{"compound": "ZnInGaO4", "space_group": "R3m, no. 160", "system": "substitutional Ba on the In site (BaIn)", "method": "DD-RSH-CAM", "remark": "a lower state may be missing; the carriers may be the host's own; a charge may not be stable; a further charge may be stable; this method missed its lab check", "highest stable charge q [e]": 1}
{"compound": "SiO2(101) (α-cristobalite, single SiOH: 4.9 nm⁻²)", "system": "C atom (in a molecule with no bond to the surface; bonded to H, O and C) of intact adsorbed butanal, surface coverage 0.61 nm⁻²", "method": "r2SCAN on r2SCAN+rVV10 geometries", "remark": "at best metastable, as a reacted form is lower", "ground-state q_Bader(C) [e]": 0.97}